a-HfO<sub>2</sub> (6.7 OH/nm²), H2O adsorbed on a full inhibitor layer of trichloro(propyl)silane (bound by Si(nPr)Cl3 + H* → SiC3H7Cl2* + HCl; 2.5 per nm²), slab cell with a surface area of 1.19 nm²; transition-state theory on HSE06-D3(BJ)//r²SCAN+rVV10 (remark: r2SCAN+rVV10 missed its lab check on layers' densities and losses; one patch of a glass that a learned potential made); Arrhenius desorption activation energy of the intact molecule at 250 °C 0.58 eV; base-10 logarithm of the rate constant for desorption of the intact molecule in s⁻¹ at 150 °C 9.0; base-10 logarithm of the rate constant for desorption of the intact molecule in s⁻¹ at 250 °C 10.3; base-10 logarithm of the rate constant for desorption of the intact molecule in s⁻¹ at 350 °C 11.2; base-10 logarithm of the rate constant for desorption of the intact molecule in s⁻¹ at 450 °C 11.8
gas-phase reaction CoCp(cod) + NH3 → Co(NH2)(cod) + CpH, cod: 1,5-cyclooctadiene; PBE0-D3(BJ) (remark: not checked against measurements; a ground state's spin is unsure); reaction enthalpy ΔH<sub>r</sub> at T = 298 K 155.3 kJ/mol; reaction entropy at 298 K and 1 bar 67 J/(mol K)
the gas-phase dissociative ionization e⁻ + CrOF → CrF⁺ + O + 2 e⁻; PBE0-D3(BJ)//ωB97X-D3(BJ) (remark: not checked against measurements); thermochemical onset at 0 K 12.96 eV
zinc-blende AsGa (F-43m, cubic), Cu replacing Ga (Cu<sub>Ga</sub>), q = -2, without phonon-carrier scattering; HSE06 (partly with r²SCAN force constants) + T-matrix and Boltzmann transport (remark: the same calculation in r2SCAN missed its lab check on dopants that give free carriers; the defect's scattering is probably a little low; the change in the bonds probably reaches beyond the atoms calculated); defect density required to reduce the lattice thermal conductivity by 10% at 300 K 3.2e+19 cm⁻³; defect density required to reduce the lattice thermal conductivity by 50% at 300 K 5.8e+20 cm⁻³
amorphous In-Ga oxide (In:Ga = 1:5), Ga atom (bonded to 5 O; to 4 O without the defect; 3.09 Å from the defect) at an O vacancy holding one H (charge -1; as H on metal; the missing O was bonded to 3 Ga; nearest metals Ga at 2.1 Å, Ga at 2.2 Å, Ga at 2.3 Å, Ga at 3.1 Å and Ga at 3.7 Å); r2SCAN meta-GGA (remark: such values missed their lab check; a learned potential made the glass; metals trap two of the electrons, and in HSE06 such forms are almost never as stable as charge +1; includes a lasting rearrangement of the glass); ⁷¹Ga C_Q 9.4 MHz; electric field gradient asymmetry parameter 0.74
added Ge atom in a-SiO<sub>2</sub>, q = +3, ensemble mean over amorphous models, lowest-energy site in each; r2SCAN meta-GGA (remark: this method missed its lab check; a learned potential made the glass; charge or spin leaves the guest in some cells); nearest-neighbour distance from Ge 1.80 Å
amorphous In-Ga-Zn oxide (In:Ga:Zn = 2:1:2), nearest metal to an H on metal at interstitial H (charge -1); r2SCAN meta-GGA (remark: such values missed their lab check; a learned potential made the glass; some sites include a lasting rearrangement of the glass; most sites probably have a lower form); arithmetic mean of the unsigned ⁶⁷Zn quadrupole couplings C_Q (eQV_zz/h) at 9 such zinc sites 19.4 MHz; lower end of the range of ⁶⁷Zn C_Q magnitudes across 9 sites occupied by zinc 9.9 MHz; largest absolute ⁶⁷Zn NQCC (C_Q) of 9 sites with Zn in that position 37.5 MHz; 1σ spread in the magnitude of C_Q(⁶⁷Zn) across 9 Zn sites 7.6 MHz
amorphous WO<sub>3</sub> with 4.1 OH/nm² (model of the native oxide on W), MoOCl4 adsorbed, A = 1.46 nm², P = 10 Pa; transition-state theory on rev-vdW-DF2//r²SCAN+rVV10 (remark: not checked against measurements; one patch of a glass that a learned potential made); log10(equilibrium coverage) of the molecularly adsorbed species at 250 °C, as a fraction of sites and with reactions neglected -6.3
bond-breaking step that turns adsorbed HCN into adsorbed CH plus nitrogen adatom on Co/Si-terminated CoSi<sub>2</sub>(110); rev-vdW-DF2 (remark: not checked against measurements); Δ<sub>r</sub>E for separately adsorbed species -0.21 eV
the reaction SiCl* + H* → HCl* + Si* on Rh(211); harmonic transition-state theory on optB88-vdW//rev-vdW-DF2 (remark: the same calculation in rev-vdW-DF2 missed its lab check on barriers; the path may rise further; only an estimate, as no saddle converged; a reactant or product has no intact minimum); log10 of the forward rate coefficient in s⁻¹ per surface site at 200 °C, for unit coverages of the reactants -17.0; log10 of the forward rate coefficient in s⁻¹ per surface site at 300 °C, for unit coverages of the reactants -11.5; log10 of the forward rate coefficient in s⁻¹ per surface site at 400 °C, for unit coverages of the reactants -7.6
amorphous In-Ga-Zn oxide (In:Ga:Zn = 3:1:1), O atom (bonded to 1 Ga and 2 Zn; 3.68 Å from the defect) at interstitial H (charge -1; as H on metal; nearest metals Ga at 1.7 Å, In at 1.8 Å, Zn at 2.7 Å, In at 3.2 Å and In at 3.3 Å); r2SCAN meta-GGA (remark: not checked against measurements; a learned potential made the glass; usually not the lowest form at this charge; without the cell's charged background, about 0.2 eV higher per unit of positive charge; with the core hole its sign may differ); O 1s binding energy shift without final-state effects, relative to the O average in the defect-free film -0.20 eV; O 1s binding energy shift in the initial-state approximation, relative to the same atom without the defect 0.02 eV
orthorhombic N<sub>5</sub>Ta<sub>3</sub>, Ru interstitial (Ru<sub>i</sub>); DD-RSH-CAM (remark: a lower state may be missing; this method missed its lab check on levels); zero-phonon line for hole capture in charge state +1 1.30 eV; relaxation energy for hole capture in charge state +1 0.94 eV
Ge<sub>6</sub>Ir<sub>7</sub>Sc<sub>4</sub> (Im-3m, cubic), r²SCAN geometry; r²SCAN+SOC + Boltzmann transport with a constant mean free path (remark: the same calculation in r2SCAN missed its lab check); ordinary low-field Hall coefficient R<sub>H</sub> at 295 K (negative for electrons) -0.201 ×10⁻¹⁰ m³/C
gaseous SnH2(CO)⁺, doublet, cation of: carbonyldihydridotin; ωB97X-D3(BJ); Sn Hirshfeld charge 0.71 e; partial charge per H atom (Hirshfeld) 0.00 e; sum of Hirshfeld atomic charges over the CO ligand 0.29 e; unpaired spin population on tin from Hirshfeld analysis 0.75; Hirshfeld spin density on each hydrogen atom 0.10; unpaired spin population on the carbon monoxide ligand from Hirshfeld analysis 0.05
aqueous [Ga(C2H8N2)2(H2O)2]³⁺, octahedral, singlet, ligand bound by 4 amine N; ligand, in any protonation state: ethylenediamine; ωB97M-V/SMD//B3LYP-D4 with no outer waters; ε<sub>HOMO</sub> -11.325 eV; LUMO energy level (E<sub>LUMO</sub>, potentially a diffuse state) 0.337 eV; solvation free energy (continuum model) -1759.4 kJ/mol; electric dipole moment with respect to the center of mass 3.79 D
Si<sub>4</sub>O<sub>5</sub>N<sub>2</sub> (amorphous), one Xe atom, at rest in the deepest energy well of a single cell, centered 2.58 Å from the closest atom of the undisturbed matrix, with a closest contact of 2.91 Å between Xe and O; r²SCAN+rVV10 (remark: a learned potential made the glass); net Bader charge of the xenon atom 0.06 e; maximum atomic displacement of the glass 0.34 Å; energy cost of deforming the glass 0.26 eV
amorphous Ga-Zn-O with Ga:Zn = 2:1, O atom (bonded to 3 Ga; 1.75 Å from the defect) at interstitial H (charge +1; as a hydroxyl; nearest metals Ga at 2.4 Å, Zn at 2.5 Å, Zn at 2.5 Å, Ga at 2.7 Å and Ga at 2.8 Å); HSE06 on r²SCAN geometries (remark: such values missed their lab check; a learned potential made the glass); C_Q(¹⁷O) 3.55 MHz
reaction Ge(SiCl<sub>3</sub>)Cl<sub>3</sub>(g) → GeCl<sub>3</sub>(g) + SiCl<sub>3</sub>(g); r²SCAN-D4//ωB97X-D3(BJ) (remark: not checked against measurements); bond dissociation energy at 0 K 2.67 eV
tetragonal P42/nmc Hf<sub>0.5</sub>Zr<sub>0.5</sub>O<sub>2</sub> with La substituting 6.25% of the cation sites and charge-compensating vacancies on 1.56% of the O sites, ε<sub>xx</sub> = ε<sub>yy</sub> = -3% referred to the polar phase's (001) plane, this phase's own lowest-energy orientation, one SQS realization, Hf<sub>15</sub>Zr<sub>15</sub>La<sub>2</sub>O<sub>63</sub>; r²SCAN+rVV10 (remark: the tetragonal cell is distorted, and is tetragonal only on average); density ρ 8.320 g/cc; effective IR-active phonon frequency 208 cm-1
hydroxylated low-quartz SiO<sub>2</sub>(0001) with 9.7 × 10^14 cm⁻² geminal silanols, after adsorbing 0.7 × 10^14 cm⁻² HF, A = 1.44 nm² per surface cell; HSE06//r²SCAN+rVV10; shift of the vacuum level from the unmodified surface, relative to the potential deep in the slab -0.26 eV
1 ML H(fcc)/Ru(0001), surface Ru atom (bonded to 2 H and 9 Ru, and to O of the adsorbate; level with the adsorbate-free surface's top heavy atom; one of 3 alike) beside intact adsorbed O2, coverage = 0.99/nm2; r²SCAN on r²SCAN+rVV10 geometries (remark: at best metastable, as a reacted form is lower; a bond of the surface opens); atoms-in-molecules (AIM) charge on Ru in the ground state 0.31 e; Q<sub>Bader</sub> of Ru (final state, incl. core-hole charge) -0.01 e; range (max − min) of Ru 3d5/2 shifts over like atoms in the initial-state approximation 0.15 eV
CH adsorbed on the Hf/N termination of HfN(100); rev-vdW-DF2 (remark: the program warned about an electronic state); shortest C-N distance (adsorbate C, surface N) 1.49 Å; shortest C-Hf distance (adsorbate C, surface Hf) 2.30 Å; C–H bond distance in the adsorbate 1.11 Å
bare W(110), S atom (bonded to 3 W of the surface) of reacted thiophene (split into C4H4 (on W) and S (on W)), coverage 0.88 per nm²; r²SCAN ΔSCF on r²SCAN+rVV10 geometries (remark: not checked against measurements; other products may be lower); core-level S 2p3/2 binding-energy shift (relative to S bonded to 2 C in gaseous thiophene, after adding the adsorbate-free surface's work function) -3.30 eV; initial-state part of the S 2p3/2 shift (relative to S bonded to 2 C in gaseous thiophene, after adding the adsorbate-free surface's work function) 0.18 eV; final-state (screening) part of the S 2p3/2 shift (relative to S bonded to 2 C in gaseous thiophene, after adding the adsorbate-free surface's work function) -3.48 eV
oxygen vacancy (V_O) in amorphous indium gallium oxide with In:Ga = 2:1, average over sites; DD-PBE0 (remark: a learned potential made the glass; not checked against measurements; leaves out sites that trap nothing, so probably too deep for the whole film; some of its traps are shallow in r2SCAN, and may ionise in a larger cell); transition level ε(2+/0) measured down from the CBM -0.12 eV; position of the +2/0 charge-state transition below the conduction band bottom, once each charge state has taken any downhill hop -0.27 eV; E<sub>c</sub> − E<sub>t</sub>(+2/0), both charges kept at one site 0.07 eV